Calculated properties

1. the aqueous equilibrium [Hg(NO3)(H2O)5]⁺ + NO3⁻ ⇌ [Hg(NO3)2(H2O)4] + H2O, ligand, in any protonation state: nitrate: r2SCAN-D4/SMD//B3LYP-D4 with no outer waters (remark: the same calculation in ωB97M-V/SMD missed its lab check; the method's mean absolute error on like measurements is 10.1 log units) log10 of the binding constant at 25 °C 1.8